Computed values

## AuIn2 (Fm-3m)
DFT-PBEsol results
density of states within about 0.2 eV of the Fermi level: 0.346 states/eV per atom
mean Fermi velocity: 11.42 10⁵ m/s
shear modulus (Hill average): 22.21 GPa
Young's modulus (Hill average): 60.35 GPa
elastic constant C11: 95.78 GPa
elastic constant C12: 58.66 GPa

## Pb3Si (R3m, No. 160)
SCAN results
density of states within about 0.2 eV of the Fermi level: 0.223 states/eV per atom
mean Fermi velocity: 6.724 10⁵ m/s

## Pd3In2 (R-3m), on the lattice of Li3In2
vdW-DF-C09 results
density of states within about 0.2 eV of the Fermi level: 0.424 states/eV per atom

## In2GaSeS3 (P3m1), +3% uniaxial strain along [11-20]
rev-vdW-DF2 results
density of states within about 0.2 eV of the Fermi level: 0.427 states/eV per atom
energy relative to the unstrained cell: 1.431 meV/atom
uniaxial stress, positive in tension: 0.830 GPa

## copper dialuminide (CuAl2) (I4/mmm, No. 139), under biaxial strain of +2.4% in the (001) plane
DFT-PBEsol results
density of states within about 0.2 eV of the Fermi level: 0.376 states/eV per atom
mean Fermi velocity: 10.91 10⁵ m/s
energy relative to the unstrained cell: 8.534 meV/atom
mean in-plane stress, positive in tension: 3.810 GPa

## ScAg2Mg (Fm-3m, No. 225), under biaxial strain of -3.6% in the (110) plane
DFT-PBEsol results
density of states within about 0.2 eV of the Fermi level: 0.646 states/eV per atom
mean Fermi velocity: 5.123 10⁵ m/s
energy relative to the unstrained cell: 27.35 meV/atom
mean in-plane stress, positive in tension: -7.080 GPa

## HfPtSe2Te2 (Pm, No. 6), with the lattice vectors of HfZrSe2Te2
PBE+D3(BJ) results
density of states within about 0.2 eV of the Fermi level: 0.210 states/eV per atom

## V2SnGeH2 (Pmm2, No. 25)
DFT-PBEsol results
density of states within about 0.2 eV of the Fermi level: 0.510 states/eV per atom